{"compound": "gas-phase abstraction Ru(acac)3 + CH3 → Ru(CH3C(O)CHC(CH2)O)(acac)2 + CH4", "system": "acac: acetylacetonate", "method": "transition-state theory with Eckart tunneling on ωB97M-V//ωB97X-D3(BJ)", "remark": "not checked against measurements", "log10(k_∞/cm³ molecule⁻¹ s⁻¹) at 100 °C": -18.2, "log10(k_∞/cm³ molecule⁻¹ s⁻¹) at 200 °C": -17.4, "log10(k_∞/cm³ molecule⁻¹ s⁻¹) at 300 °C": -16.8, "log10(k_∞/cm³ molecule⁻¹ s⁻¹) at 400 °C": -16.3}